Simulation summary

With HSE06 hybrid DFT, we obtain for K2ZrTiO6 (P2/m, No. 10) (superlattice with a 2 + 2 repeat) a mean nearest-neighbour (NN) distance of zirconium for a coordination number of 6 of 2.102 Å and a mean nearest-neighbour (NN) distance of titanium for a coordination number of 6 of 2.002 Å.
With HSE06 hybrid DFT, we obtain for ZrSnGe2O8 (Cmmm) (1 + 1 superlattice) a mean nearest-neighbour (NN) distance of zirconium for a coordination number of 6 of 2.071 Å.